Calculated properties

Mn$_2$Pd$_3$O$_8$ (C2/m)
functional: r2SCAN+U and HSE06
ε(0): 12

CrP2O8 (C2/c)
functional: r2SCAN+U and HSE06
ε(0): 10

Th3P4-type Th$_3$As$_4$
functional: r2SCAN and r2SCAN+rVV10
ε(0): 33

δ-yttrium(III) sulfide
functional: r2SCAN meta-GGA
ε(0): 15

brannerite-type manganese metavanadate
functional: r2SCAN+U and HSE06
ε(0): 18

CaTa$_2$O$_6$ (calcium metatantalate) (Pnma)
functional: r2SCAN meta-GGA
ε(0): 40
experiment: CaTa2O6 (phase not stated): static permittivity 21.2 (ceramic, microwave frequency)

Na8SnSi6O18 (R-3m)
functional: r2SCAN meta-GGA
ε(0): 9

Al(SO4)F (C2/c)
functional: r2SCAN meta-GGA
ε(0): 6

LiGaRh$_4$O$_8$ (F$\bar{4}$3m)
functional: r2SCAN meta-GGA
ε(0): 10

Ba$_3$SbBO$_3$ (P6$_3$/mmc)
functional: r2SCAN and r2SCAN+rVV10
ε(0): 13

Y2Ag3BiS6 (C2/m)
functional: r2SCAN meta-GGA
ε(0): 36

K$_3$Al$_2$As$_3$ (P2$_1$/m)
functional: r2SCAN and r2SCAN+rVV10
ε(0): 11